Simulation summary

α-cristobalite SiO2(101) surface with 4.9 single silanol groups per nm², N atom (in C6H19N3Sb; bonded to 2 C and Sb; accepting an H bond from O) of reacted Sb(NMe2)3 (turned into C6H19N3Sb (with H from the slab, on O)), adsorbed at a surface density of 0.61 × 10¹⁴ per cm² by HSE06 ΔSCF on r2SCAN+rVV10 geometries (remark: not checked against measurements; other products may be lower; less sure, as electrons probably drifted into a level that the hole pulls down) => core-level N 1s binding-energy shift (relative to N bonded to 2 C and Sb in gaseous Sb(NMe2)3) 0.74 eV